formula & symmetry & case & functional & remark & result \\
\hline
monoclinic La2Fe2Al2C (010) & C2/m & 10.5 Å slab & DFT (LDA) & - & density of states within about 0.2 eV of the Fermi level 0.878 states/eV per atom \\
rhombohedral TiSe2 & R-3m & - & rVV10 & - & energy of formation -1.1 eV/atom \\
cubic Ir7Si & Fm-3m & neutral Si monovacancy (V_Si), 32-atom supercell & DFT (r2SCAN) & doubtful: the k-mesh, or the interpolation on it, may be too coarse & density of states within about 0.4 eV of the Fermi level 0.809 states/eV per atom \\
tetragonal Fe2AlGe & P4/mmm & neutral Fe-on-Al antisite (Fe_Al), 32-atom supercell & MS-B86bl & doubtful & net spin moment of the cell 3.242 μB \\
tetragonal ZrIn2Ga & I4/mmm & neutral Ga monovacancy (V_Ga), 36-atom supercell & DFT (r2SCAN) & - & mean outward shift of the defect site's first shell of neighbours -0.018 Å; largest shift of a host atom 0.135 Å \\
hexagonal Ni3C (11-20) & P6322 & 6.8 Å slab & DFT (r2SCAN) & - & surface energy 2.5 J/m2 \\
rhombohedral Ta3Ti2V2C7 & R-3m & - & r²SCAN-L & doubtful: it includes the strain energy of another functional's geometry & energy of formation -0.7 eV/atom \\
monoclinic Ge3AsP2 & C2/m & In-on-Ge substitution (In_Ge) (next to 1 Ge and 3 P), substituted fraction x = 1/18 & SCAN+rVV10 & doubtful & net spin moment of the cell 0.500 μB; largest spin moment on one atom 0.053 μB \\
orthorhombic ordered Hf0.25Zr0.75 & Pmm2 & - & hybrid DFT (HSE06) & - & density of states within about 0.4 eV of the Fermi level 0.682 states/eV per atom \\
Hf2Zr3N4 & P-3m1 & (10-11) surface, 5.4 Å film & DFT (LDA) & doubtful: it includes the strain energy of another functional's geometry & surface energy 2.6 J/m2 \\
rhombohedral ordered Sn1.5GeSi0.5N4 & R3m & C-on-N substitution (C_N) (site 1 of 4), substituted fraction x = 1/32 & DFT (r2SCAN) & - & substitution energy 3.4 eV \\
monoclinic ZrBrCl & P21/m & two-dimensional structure, 2 ML & PET-OMat-S+D3(BJ) (machine-learned potential) & - & cleavage energy 0.3 J/m2 \\